Simulation summary

According to r2SCAN meta-GGA, TaCu2Zn (space group P4/mmm) has a distance between the nearest copper and zinc atoms of 2.53 Å and a distance between the nearest tantalum and copper atoms of 2.74 Å.